{"compound": "Cu7Ru", "space_group": "P4/mmm", "method": "DFT-LDA", "DOS within ~0.2 eV of E_F [states/eV per atom]": 0.764}
{"compound": "Cu4PdSb", "space_group": "F-43m", "method": "WC", "DOS within ~0.2 eV of E_F [states/eV per atom]": 0.399}
{"compound": "Cu4RuHf", "space_group": "F-43m", "method": "r2SCAN meta-GGA", "DOS within ~0.2 eV of E_F [states/eV per atom]": 0.856, "ħω_p (directional average) [eV]": 2.467, "ρ_0λ averaged over transport directions [10⁻¹⁶ Ω m²]": 17.98}
{"compound": "Sn2In", "space_group": "Pnnm", "system": "in the AuSn2 lattice", "method": "r2SCAN-L", "remark": "doubtful", "DOS within ~0.2 eV of E_F [states/eV per atom]": 0.581}
{"compound": "HfTaNbMo3", "space_group": "Cmm2", "method": "DFT (PBEsol)", "DOS within ~0.2 eV of E_F [states/eV per atom]": 0.899, "G_H [GPa]": 64.48, "E_Hill [GPa]": 175.5, "ħω_p (directional average) [eV]": 7.127, "ρ_0λ averaged over transport directions [10⁻¹⁶ Ω m²]": 6.449, "Voigt-Reuss-Hill Poisson ratio ν_VRH": 0.361}
{"compound": "V3NbC2N2", "space_group": "Pmm2", "method": "r2SCAN meta-GGA", "DOS within ~0.2 eV of E_F [states/eV per atom]": 0.426, "spin polarization P close to the Fermi level [%]": -1.77, "largest atomic spin magnetic moment [μB]": 0.572}
{"compound": "Al5CoY", "space_group": "P4/mmm", "system": "uniaxial [100] strain of +2%", "method": "r2SCAN meta-GGA", "DOS within ~0.2 eV of E_F [states/eV per atom]": 0.260, "strain energy [meV atom⁻¹]": 4.056, "uniaxial stress (+ tensile, − compressive) [GPa]": 3.866}
{"compound": "GeSbTe3", "space_group": "R3m", "method": "HSE06 hybrid DFT", "DOS within ~0.2 eV of E_F [states/eV per atom]": 0.485}
{"compound": "LaCa4Mg", "space_group": "P4/mmm", "method": "DFT-LDA", "remark": "doubtful", "DOS within ~0.2 eV of E_F [states/eV per atom]": 1.549}
{"compound": "Co2NbMg", "space_group": "P4/mmm", "method": "DFT (PBEsol)", "DOS within ~0.2 eV of E_F [states/eV per atom]": 0.809, "spin polarization P close to the Fermi level [%]": 27.81, "G_H [GPa]": 60.50, "E_Hill [GPa]": 156.4, "elastic stiffness coefficient c11 [GPa]": 229.9, "elastic stiffness coefficient c12 [GPa]": 137.7}
{"compound": "Zn5CaP4", "space_group": "P-3m1", "method": "DFT-LDA", "DOS within ~0.2 eV of E_F [states/eV per atom]": 0.120}
{"compound": "Co2CaSi2", "space_group": "I4/mmm", "system": "uniaxial [110] strain of +3%", "method": "HSE06 hybrid DFT", "DOS within ~0.2 eV of E_F [states/eV per atom]": 0.224, "strain energy [meV atom⁻¹]": 10.27, "uniaxial stress (+ tensile, − compressive) [GPa]": 7.330}
{"compound": "CuLaSb", "space_group": "P63/mmc", "method": "optB88-vdW", "DOS within ~0.2 eV of E_F [states/eV per atom]": 0.893}
{"compound": "TiHfGe4", "space_group": "Amm2", "method": "HISS+SOC", "DOS within ~0.2 eV of E_F [states/eV per atom]": 0.204}
{"compound": "NbMoAs2", "space_group": "P3m1", "method": "mBEEF", "DOS within ~0.2 eV of E_F [states/eV per atom]": 0.499}
{"compound": "ZnHf2N", "space_group": "R-3m", "system": "ε_biax = -1.2% in the (0001) plane", "method": "MS-B86bl", "DOS within ~0.2 eV of E_F [states/eV per atom]": 0.411, "strain energy [meV atom⁻¹]": 4.145, "average in-plane normal stress (+ tensile, − compressive) [GPa]": -3.350}
{"compound": "Heusler InNi2Mg", "space_group": "Fm-3m", "method": "HSE06 hybrid DFT", "DOS within ~0.2 eV of E_F [states/eV per atom]": 0.415, "⟨v_F⟩ [10⁵ m/s]": 8.357}
{"compound": "AgVZr", "space_group": "P4/nmm", "method": "DFT (PBEsol)", "DOS within ~0.2 eV of E_F [states/eV per atom]": 0.845, "G_H [GPa]": 34.39, "E_Hill [GPa]": 94.62, "elastic stiffness coefficient c11 [GPa]": 184.2, "elastic stiffness coefficient c12 [GPa]": 93.26, "elastic stiffness coefficient c13 [GPa]": 107.1}
{"compound": "CoPtO2", "space_group": "R-3m", "system": "(0001)-plane biaxial strain: +2.4%, cell clamped out of plane", "method": "HSE06 hybrid DFT", "DOS within ~0.2 eV of E_F [states/eV per atom]": 0.061, "strain energy [meV atom⁻¹]": 19.51, "average in-plane normal stress (+ tensile, − compressive) [GPa]": 12.03}
{"compound": "cubic zirconium(III) nitride", "method": "HSE06 hybrid DFT", "DOS within ~0.2 eV of E_F [states/eV per atom]": 0.284, "⟨v_F⟩ [10⁵ m/s]": 11.86}
{"compound": "NiCo3AgNb", "space_group": "R3m", "system": "(0001)-plane biaxial strain: +1.5%, cell clamped out of plane", "method": "DFT (PBEsol)", "DOS within ~0.2 eV of E_F [states/eV per atom]": 1.105, "spin polarization P close to the Fermi level [%]": -46.35, "largest atomic spin magnetic moment [μB]": 0.955, "strain energy [meV atom⁻¹]": 8.958, "average in-plane normal stress (+ tensile, − compressive) [GPa]": 7.395}
{"compound": "Pb4SbBiO", "space_group": "I4mm", "method": "AM05", "DOS within ~0.2 eV of E_F [states/eV per atom]": 0.223}
{"compound": "CdInSb", "space_group": "P63mc", "method": "DFT-LDA", "remark": "doubtful", "DOS within ~0.2 eV of E_F [states/eV per atom]": 0.543}
{"compound": "IrBaTe", "space_group": "P-6m2", "method": "DFT-LDA", "DOS within ~0.2 eV of E_F [states/eV per atom]": 0.870}